Simulation summary

At the DFT-r2SCAN level, an O atom (bonded to 2 Ga and 1 Zn; 3.38 Å from the defect) at interstitial H (charge +1; as a hydroxyl; nearest metals Ga at 2.4 Å, Ga at 2.5 Å, Ga at 2.5 Å, Zn at 2.6 Å and Zn at 2.7 Å) in amorphous Ga-Zn oxide (Ga:Zn = 1:1) (remark: not checked against measurements; a learned potential made the glass; without the cell's charged background, about 0.2 eV higher per unit of positive charge; with the core hole its sign may differ) shows an initial-state oxygen 1s core-electron binding energy minus its mean value in the film without defects of 0.03 eV and an initial-state ΔBE(O 1s) vs. the same atom without the defect of 0.20 eV.